compound	case	functional	remark	result
Sb-doped InGaZnO₄ (R3m, 11.1% of In sites substituted, 1.4×10²¹ cm⁻³)	crystal with Ga and Zn in separate layers, periodic array of neutral dopants, at the undoped r2SCAN lattice, site symmetry m	DFT (r2SCAN)	not checked against measurements; the cell's shape limits the site symmetry	avg. NN bond length at the Sb atom 2.255 angstrom; shortest distance from Sb to an atom in its first coordination shell 2.214 angstrom; max. Sb NN distance 2.295 angstrom; Sb off-center displacement 0.12 angstrom; ⟨d_NN⟩ of the replaced atom in the pure host 2.188 angstrom
C2/m β-Ga₂O₃ with 4.17% Sb-for-Ga substitution (1.6×10²¹ dopants per cm³)	periodic array of neutral dopants, site beside 6 O, at the undoped r2SCAN lattice, site symmetry m	DFT (r2SCAN)	not checked against measurements; another form is close in energy, and other methods may prefer it	avg. NN bond length at the Sb atom 2.214 angstrom; shortest distance from Sb to an atom in its first coordination shell 2.166 angstrom; max. Sb NN distance 2.281 angstrom; Sb off-center displacement 0.16 angstrom; ⟨d_NN⟩ of the replaced atom in the pure host 1.998 angstrom; average linear lattice expansion if the cell were free to relax 0.741 %